Calculated properties

gas-phase dissociative electron attachment e⁻ + SiPh(OMe)2 → SiPh(OMe) + OCH3⁻ by r2SCAN-D4//ωB97X-D3(BJ) (remark: not checked against measurements) → thermochemical threshold energy at 0 K 1.91 eV
the gas-phase dissociative electron attachment e⁻ + P(CF3)3 → P(CF3)2⁻ + CF3 by B2GP-PLYP-D3(BJ)//ωB97X-D3(BJ) (remark: not checked against measurements) → thermochemical threshold energy at 0 K 0.08 eV
gas-phase dissociative ionization e⁻ + AsH2(tBu) → AsH2⁺ + tBu + 2 e⁻ by CCSD(T)//ωB97X-D3(BJ) (remark: not checked against measurements) → thermochemical threshold energy at 0 K 11.78 eV
gas-phase dissociative ionization e⁻ + CuCp(PF3) → Cu(PF3)⁺ + Cp + 2 e⁻ by B2GP-PLYP-D3(BJ)//ωB97X-D3(BJ) (remark: not checked against measurements) → thermochemical threshold energy at 0 K 10.55 eV
the gas-phase ion-pair formation e⁻ + CH3C≡CH → CH2C≡CH⁺ + H⁻ + e⁻, parent molecule: propyne by r2SCAN-D4//ωB97X-D3(BJ) (remark: not checked against measurements) → thermochemical threshold energy at 0 K 11.72 eV
electron-attachment-induced fragmentation of vapor-phase HfCl2Br into HfClBr⁻ and neutral Cl by CCSD(T)//ωB97X-D3(BJ) (remark: not checked against measurements) → thermochemical threshold energy at 0 K 3.71 eV
gas-phase ion-pair dissociation e⁻ + TeI4 → TeI3⁺ + I⁻ + e⁻ by PBE0-D3(BJ)//ωB97X-D3(BJ) (remark: not checked against measurements) → thermochemical threshold energy at 0 K 5.52 eV
electron-attachment-induced fragmentation of vapor-phase SiH2F2 into SiH2F⁻ and neutral F by ωB97M-V//ωB97X-D3(BJ) (remark: not checked against measurements) → thermochemical threshold energy at 0 K 5.27 eV
gas-phase dissociative ionization e⁻ + InEt → In⁺ + C2H5 + 2 e⁻ by PBE0-D3(BJ)//ωB97X-D3(BJ) (remark: not checked against measurements) → thermochemical threshold energy at 0 K 7.67 eV
the gas-phase ion-pair formation e⁻ + TaCl3(OtBu) → TaCl3⁻ + OtBu⁺ (rearranged) + e⁻ by B2GP-PLYP-D3(BJ)//ωB97X-D3(BJ) (remark: not checked against measurements; a ground state's spin is unsure) → thermochemical threshold energy at 0 K 9.46 eV
gas-phase dissociative electron attachment e⁻ + Zr(NMe2)(OH)2 → Zr(NMe2)(OH) + OH⁻ by r2SCAN-D4//ωB97X-D3(BJ) (remark: not checked against measurements; a ground state's spin is unsure) → thermochemical threshold energy at 0 K 4.05 eV
gas-phase DEA reaction NH2 + e⁻ → NH + H⁻ by CCSD(T)//ωB97X-D3(BJ) (remark: not checked against measurements) → thermochemical threshold energy at 0 K 3.22 eV
electron-attachment-induced fragmentation of vapor-phase GeHF2Cl into GeF2Cl⁻ and neutral H by CCSD(T)//ωB97X-D3(BJ) (remark: not checked against measurements) → thermochemical threshold energy at 0 K -0.21 eV
gas-phase dissociative ionization e⁻ + AuMe(CO) → Au(CO)⁺ + CH3 + 2 e⁻ by B2GP-PLYP-D3(BJ)//ωB97X-D3(BJ) (remark: not checked against measurements) → thermochemical threshold energy at 0 K 11.06 eV
gas-phase DEA reaction IrCl(CO)2 + e⁻ → Ir(CO)2 + Cl⁻ by CCSD(T)//ωB97X-D3(BJ) (remark: not checked against measurements) → thermochemical threshold energy at 0 K 0.41 eV
electron-attachment-induced fragmentation of vapor-phase RuHF into RuH⁻ and neutral F by ωB97M-V//ωB97X-D3(BJ) (remark: not checked against measurements; a ground state's spin is unsure; spin-contaminated) → thermochemical threshold energy at 0 K 3.71 eV
the gas-phase dissociative electron attachment e⁻ + ZnEt(SiMe3) → Zn(SiMe3) + C2H5⁻ by PBE0-D3(BJ)//ωB97X-D3(BJ) (remark: not checked against measurements) → thermochemical threshold energy at 0 K 2.93 eV
gas-phase dissociative ionization e⁻ + SnMe2Cl2 → SnMeCl2 + CH3⁺ + 2 e⁻ by CCSD(T)//ωB97X-D3(BJ) (remark: not checked against measurements) → thermochemical threshold energy at 0 K 12.76 eV
PbCl2 + O⁺ + 2e⁻ channel in the electron ionization of gas-phase PbOCl2 by PBE0-D3(BJ)//ωB97X-D3(BJ) (remark: not checked against measurements) → thermochemical threshold energy at 0 K 14.66 eV
gas-phase dissociative ionization e⁻ + GeMeCl → GeMe + Cl⁺ + 2 e⁻ by r2SCAN-D4//ωB97X-D3(BJ) (remark: not checked against measurements) → thermochemical threshold energy at 0 K 17.22 eV
the gas-phase dissociative ionization e⁻ + Ga(NCO)3 → Ga(NCO)2 + NCO⁺ + 2 e⁻ by PBE0-D3(BJ)//ωB97X-D3(BJ) (remark: not checked against measurements) → thermochemical threshold energy at 0 K 15.85 eV
gas-phase dissociative ionization e⁻ + SnCl4(NCMe) → SnCl4 + MeCN⁺ + 2 e⁻, NCMe: acetonitrile by B2GP-PLYP-D3(BJ)//ωB97X-D3(BJ) (remark: not checked against measurements) → thermochemical threshold energy at 0 K 12.39 eV
SiCl⁺ formation from gas-phase SiClI (e⁻ + SiClI → SiCl⁺ + I + 2e⁻) by r2SCAN-D4//ωB97X-D3(BJ) (remark: not checked against measurements) → thermochemical threshold energy at 0 K 10.44 eV
gas-phase ion-pair formation e⁻ + MeCH=NH → CH3CHN⁺ (rearranged) + H⁻ + e⁻, parent molecule: ethanimine by r2SCAN-D4//ωB97X-D3(BJ) (remark: not checked against measurements) → thermochemical threshold energy at 0 K 9.53 eV
gas-phase ion-pair dissociation e⁻ + ZnCl2(OH2) → ZnCl(OH2)⁺ + Cl⁻ + e⁻ by CCSD(T)//ωB97X-D3(BJ) (remark: not checked against measurements) → thermochemical threshold energy at 0 K 7.78 eV
electron-attachment-induced fragmentation of vapor-phase TaH4 into TaH3⁻ and neutral H by PBE0-D3(BJ)//ωB97X-D3(BJ) (remark: not checked against measurements) → thermochemical threshold energy at 0 K 1.98 eV
CFBrI + F⁺ + 2e⁻ channel in the electron ionization of gas-phase CF2BrI by CCSD(T)//ωB97X-D3(BJ) → thermochemical threshold energy at 0 K 22.08 eV
gas-phase dissociative ionization e⁻ + WCp(CO) → WCp⁺ + CO + 2 e⁻ by r2SCAN-D4//ωB97X-D3(BJ) (remark: not checked against measurements; a ground state's spin is unsure) → thermochemical threshold energy at 0 K 8.92 eV
gas-phase DEA reaction CH3CCl3 + e⁻ → CH3CCl2 + Cl⁻, parent molecule: 1,1,1-trichloroethane by ωB97M-V//ωB97X-D3(BJ) (remark: not checked against measurements) → thermochemical threshold energy at 0 K -0.43 eV
gas-phase dissociative ionization e⁻ + Ti(OMe)3(SMe) → Ti(OMe)2(SMe) + OCH3⁺ (rearranged) + 2 e⁻ by r2SCAN-D4//ωB97X-D3(BJ) (remark: not checked against measurements) → thermochemical threshold energy at 0 K 11.59 eV
gas-phase dissociative electron attachment e⁻ + SiH(NHtBu) → Si(NHtBu)⁻ + H by PBE0-D3(BJ)//ωB97X-D3(BJ) (remark: not checked against measurements; a ground state's spin is unsure) → thermochemical threshold energy at 0 K 2.90 eV
gas-phase dissociative ionization e⁻ + RhCp(thf) → RhCp⁺ + THF + 2 e⁻, thf: tetrahydrofuran by B2GP-PLYP-D3(BJ)//ωB97X-D3(BJ) (remark: not checked against measurements) → thermochemical threshold energy at 0 K 7.27 eV